Computed values

Crystal	Symmetry	Method	Remark	Energy relative to the composition-weighted average of Sc$_5$AgS$_8$ and Sc$_5$AgSe$_8$ in their F$\bar{4}$3m forms [meV per atom]
Sc5AgSeS7	R3m	SCAN0	doubtful: it includes the strain energy of another functional's geometry	2.105